crystal	case	functional	remark	infrared intensity (per cell, field normal to the surface) [km/mol]
β-Si<sub>3</sub>N<sub>4</sub>(0001) functionalized with NH<sub>2</sub> at 6.0/nm² and NH at 6.0/nm²	band of the less bonded N-H stretch of hydrogen-bonded NH2 bonded to Hf and Si (one mode per cell) at the reacting site before the step N-HfCl3* + N2H4 → N-HfCl2(NHNH2)* + HCl (earlier: HfCl4 binds at N-H and loses Cl as HCl), 1.5 nm² cell	r2SCAN+rVV10	not checked against measurements	0.0
Ir(111), with a quarter layer of O in fcc hollows (2×2)	band of the bend of OH bonded to two Ir (the higher in wavenumber of 2 such; one mode per cell) at the reacting site after the step Ru(EtCp)2 → C14H17Ru* + H* (Ru(EtCp)2 dissociates at a C-H bond of an ethyl's CH3), 1.0 nm² cell	r2SCAN+rVV10	not checked against measurements; the product may have lower forms	1.4
mixed adlayer of H<sub>2</sub>S, SH and H on sphalerite-structure ZnS(110), formed by adsorbing one molecule per top-layer Zn and dissociating a third of the molecules	band of the S-H stretch of hydrogen-bonded SH2 bonded to Zn (one mode per cell) at the reacting site after the step S-H* + HfCl4 → S-HfCl3* + HCl, 1.2 nm² cell	rev-vdW-DF2	not checked against measurements; the product may have lower forms	30
Ge(100)-2×1 saturated with one SH and one H per dimer (SH groups aligned on one side of the row)	band of the S-H stretch of SH bonded to Ge and Hf (one mode per cell) at the reacting site after the step S-H* + HfCl4 → S-HfCl3* + HCl, 1.3 nm² cell	rev-vdW-DF2	not checked against measurements; the product may have lower forms	0.4
α-cristobalite SiO<sub>2</sub>(101) surface with 4.9 single silanol groups per nm²	band of the bend of OH bonded to Si (mixed with the Si-O stretch of OH bonded to Si; motion of the slab's own bonds; the lower in wavenumber of 2 such; 4 modes per cell) at the reacting site after the step O-H* + HfCp2Cl2 → O-Hf(C5H5)2Cl* + HCl, 1.6 nm² cell	PBEsol	not checked against measurements; the product may have lower forms	130
bare (0001)-oriented Ru	band of the antisymmetric Ru-C stretch of C bonded to two C and four Ru (mixed with the antisymmetric Ru-C stretch of CH bonded to two C and two Ru; one mode per cell) at the reacting site after the step RuCp2 → C10H9Ru* + H* (RuCp2 dissociates at a C-H bond of a ring), 1.0 nm² cell	PBEsol	not checked against measurements; the product may have lower forms	4.3
hydroxylated m-HfO<sub>2</sub>(-111) with 2.3 terminal and 2.3 bridging OH groups per nm²	band of the O-H stretch of hydrogen-bonded OH bonded to two Hf (3 modes per cell) at the reacting site before the step O-H* + TaCl5 → O-TaCl4* + HCl, 1.3 nm² cell	r2SCAN+rVV10	not checked against measurements	110
clean Si(001)-(2×1) surface	band of the wag of SiH2 bonded to C and Ge (mixed with the rock of CH3 bonded to Si; Si-C stretch of CH3 bonded to Si; one mode per cell) at the reacting site after the step SiH3CH3(g) → SiH2CH3* + H* (at neighbouring atoms of two dimers in one row (bare Si and bare Ge)), 2.4 nm² cell	rev-vdW-DF2	not checked against measurements; the product may have lower forms	6.1